PdCoO2 (01-12) (R-3m)/LaYO3 (001) (Pnma) by r²SCAN+rVV10 with HSE06 band edges (remark: this method failed a lab check: a barrier's change between two metals on one substrate) => electron barrier 4.07 eV, hole barrier 2.28 eV
rhombohedral SrAl2Sb2O7 [R32, no. 155] by r²SCAN => density 4.26 g/cm³, energy above competing phases 25 meV/atom, cohesive energy 5.36 eV/atom
GaSb/In0.625Ga0.375As0.6875Sb0.3125 heterojunction grown on GaSb(001) by HSE06 + SOC => electron barrier from the first layer into the second -0.721 eV, hole barrier from the first layer into the second 0.264 eV, calculated first layer's gap 0.589 eV, calculated second layer's gap 0.132 eV
SnSe (010) (Cmcm)/NbBO4 (110) (I41/amd) interface by r²SCAN+rVV10 with HSE06 band edges => valence offset (film less substrate) 3.89 eV, conduction offset (film less substrate) 0.0774 eV
NbTe4 (100) (P4/mcc) covered by RhTe (10-10) (P63/mmc) by r²SCAN+rVV10 => work of separation 0.385 J/m², shortest distance across 2.96 Å, contact potential -0.0912 eV
Sb2Te3 (0001) (R-3m) covered by Fe2B (001) (I4/mcm) by r²SCAN+rVV10 (remark: this method failed a lab check: work of separation) => work of separation 1.75 J/m²
SrMg2Sb2 (0001) (P-3m1) covered by ThOTe (001) (P4/nmm) by r²SCAN+rVV10 => work of separation 0.430 J/m², shortest distance across 2.94 Å, interface dipole 0.561 eV
calcium-ferrite-type CaGa2O4 [Pnma, no. 62] by r²SCAN => shear modulus 103 GPa, Young's modulus 261 GPa
chalcopyrite ZnGeP2 [I-42d], gap: HSE06, wavelength: 589, thickness: 500 by an independent-particle absorption spectrum (r²SCAN, shifted to HSE06's gap) => calculated height of the onset of absorption above the band gap 0.48 eV, refractive index at 589 nm 3.60, birefringence at 589 nm 0.054; vs lab value: refractive index 3.09 (chalcopyrite), size of the birefringence 0.04 (chalcopyrite, approximate)
Ia-3 Mg3P2(110) on F-43m ZnTe(110) by r²SCAN+rVV10 with HSE06 band edges => valence offset (film less substrate) -0.849 eV, conduction offset (film less substrate) -0.652 eV
NiAl/In2AsP (001) interface by r²SCAN with HSE06 band edges (remark: this method failed a lab check: a barrier's change between two contacts on one III–V crystal; this method failed a lab check: a barrier's change between two nitrides or other such compounds on Si or Ge) => electron barrier -0.0761 eV, hole barrier 0.827 eV
Ba2CaWO6 (101) (I4/m) covered by Ta2AlC (0001) (P63/mmc) by r²SCAN+rVV10 (remark: this method failed a lab check: work of separation) => work of separation 1.33 J/m²
Pt3Cr in contact with HfO2 by r²SCAN (remark: a learned potential made the glass) => work function of the parted electrode 4.86 eV, unrelaxed work of separation 2.03 J/m²
I4/mcm BaTe2(101) on Fm-3m SrO(100), fit 2 by r²SCAN+rVV10 => work of separation 0.552 J/m², shortest distance across 2.06 Å, interface dipole 1.76 eV
Ba2ZrS4 (110) (I4/mmm)/MoSe2 (0001) (P63/mmc) interface by r²SCAN+rVV10 with HSE06 band edges => valence offset (film less substrate) -0.762 eV, conduction offset (film less substrate) -0.802 eV
interface between Ag (111) and TiAl-ended Ti3AlN (111) by r²SCAN+rVV10 => work of separation 2.96 J/m², work of adhesion (at most twice the metal's surface energy) 2.48 J/m², contact angle 0 degrees, spacing 2.37 Å